Calculated properties

compound & symmetry & case & method & remark & result \\
\hline
cubic Mo & Im$\bar{3}$m & pair of substitutional aluminum (replacing molybdenum) and interstitial hydrogen atoms, 108-atom host supercell & RPBE on rescaled r2SCAN geometries & not checked against measurements & binding energy of the lowest-energy configuration found (positive = attractive) 0.095 eV \\
ruthenium metal & P6_3/mmc & interstitial-substitutional C-F pair, with F replacing Ru and displaced from the ideal lattice site,, 96-site supercell, C–F distance 2.36 Å, no shared host neighbors, C coordinated by 5 Ru and F by 3 Ru & RPBE on rescaled r2SCAN geometries & not checked against measurements; may include binding to the vacancy beside F; the interaction reaches far, so further shells and periodic images may matter & binding energy (positive for attraction) 0.749 eV \\